1. tetragonal Ir6 Rh1 V1 [P4/mmm]: DFT-r2SCAN average imaginary part of the interband relative permittivity (800–2500 nm) 76
2. orthorhombic Er2 Ni3 Si5 [Ibam]: DFT-r2SCAN average imaginary part of the interband relative permittivity (800–2500 nm) 36
3. tetragonal Hf1 Pd9 Sn2 [P4/mmm]: DFT-r2SCAN average imaginary part of the interband relative permittivity (800–2500 nm) 39
4. orthorhombic Ba1 Si6 [Cmcm]: DFT-r2SCAN average imaginary part of the interband relative permittivity (800–2500 nm) 15
5. tetragonal Cu9 Pd1 Rh2 [P4/mmm]: DFT-r2SCAN average imaginary part of the interband relative permittivity (800–2500 nm) 34
6. TmH2 [Fm-3m]: DFT-r2SCAN average imaginary part of the interband relative permittivity (800–2500 nm) 0.00
7. tetragonal Mn1 Nb1 Ni6 [P4/mmm]: DFT-r2SCAN average imaginary part of the interband relative permittivity (800–2500 nm) 49
8. HfNiRhCu [Pmmm]: DFT-r2SCAN average imaginary part of the interband relative permittivity (800–2500 nm) 15
9. tetragonal Cu3 Ge4 Mg1 Y2 [P-4m2]: DFT-r2SCAN average imaginary part of the interband relative permittivity (800–2500 nm) 23
10. tetragonal Al1 Pt9 Zr2 [P4/mmm]: DFT-r2SCAN average imaginary part of the interband relative permittivity (800–2500 nm) 25
11. cubic N7 O1 Ti8 [Fm-3m]: DFT-r2SCAN average imaginary part of the interband relative permittivity (800–2500 nm) 53
12. tetragonal Ir3 P4 Rh1 Y2 [P-4m2]: DFT-r2SCAN average imaginary part of the interband relative permittivity (800–2500 nm) 22